Computed values

| Formula | Space group | System | Method | Result |
|---|---|---|---|---|
| MoSSe | Imm2 | sheet, 1 layer | SCAN | valence band maximum below the vacuum level 5.76 eV |
| SrAl4 | I4/mmm | Zn substituting for Al (4-fold site), 1 in 20 | PET-OMat-S (machine-learned potential) | substitutional energy -0.07 eV |
| monoclinic Zr$_4$CN$_3$ | No. 10 | - | PBEsol | average DOS within approximately ±0.4 eV of the Fermi level 0.283 states/eV per atom |
| tetragonal LaRhGe$_3$ | No. 107 | (100) face, 6.7 Å thick film | PBE | ⟨d$_{NN}$⟩ 2.600 Å; geometric slab thickness excluding atomic radii 4.668 Å; shortest interatomic distance 2.382 Å |
| orthorhombic WO$_2$Cl$_2$ | No. 26 | freestanding sheet, 2-layer | rev-vdW-DF2 | CBM depth below vacuum 6.24 eV |
| trigonal ZnSnN$_2$ | No. 156 | (11$\bar{2}$0) face, 6.8 Å thick film | PET-OMat-S (machine-learned potential) | γ$_{surf}$ 1.15 J/m² |
| orthorhombic CsI$_3$ | No. 62 | (010) face, 6.8 Å thick film | PBEsol | valence band maximum below the vacuum level 5.75 eV |
| HfSn$_2$S$_6$ | - | freestanding sheet | AM05 | valence band maximum below the vacuum level 6.65 eV |